{"formula": "hexagonal hafnium vanadium nitride HfVN2", "sg": "#187", "xc": "PBEsol", "volume [Å³ per atom]": 10}